Calculated properties

Q: What does RPBE on rescaled r²SCAN geometries give for a freestanding 3.08-nm-thick (111)-oriented thin film of cubic rhodium in Fm-3m (14 atomic layers thick, top surface covered by an ordered oxygen overlayer at 8 atoms nm⁻²) (remark: not checked against measurements)?
A: The oxygen adsorption energy ΔE_ads per adatom (referenced to ½ O2, negative if favorable, without zero-point correction) is -1.56 eV.

Task: estimate the RPBE on rescaled r²SCAN geometries result for a free-standing 1.19 nm thick (101) film of MoSi2 in I4/mmm (12 atomic layers, both faces Si-terminated and cut 0.99 Å above the next Mo layer, with 7.4 O atoms/nm² adsorbed in an ordered layer on the top face) (remark: not checked against measurements).
Answer: oxygen adsorption energy ΔE_ads per adatom (referenced to ½ O2, negative if favorable, without zero-point correction) -2.88 eV